Q: What does DFT (PBEsol) give for monoclinic ZrHf$_2$C$_2$N (space group C2) (remark: doubtful: it includes the strain energy of another functional's geometry)?
A: The enthalpy of mixing ΔH$_{mix}$ from the Immm end members ZrHf$_2$N$_3$ and ZrHf$_2$C$_3$ is -57.96 meV/atom.